When GaTaO₄ (gallium orthotantalate) [Cmc2₁] (-2% biaxial strain in the (010) plane) is calculated with PET-OMat-S (machine-learned potential), the cell volume per atom is 12.7 Å^3/atom.

When the Fe-Pt-Ni compound FePt₂Ni₉ [P4/mmm] is calculated with EAM (force field), the cell volume per atom is 11.3 Å^3/atom.